First-principles data

Sb substituting for Si in Fe2Si (P-3m1) (25% Sb) was studied in HSE06, where its electronic density of states near the Fermi level (within about 0.4 eV) equals 0.365 states/eV per atom, its spin polarisation in the vicinity of the Fermi level equals -21.86 %, its net spin magnetic moment per cell equals 21.53 μ_B and its maximum spin magnetic moment on a single atom equals 3.146 μ_B.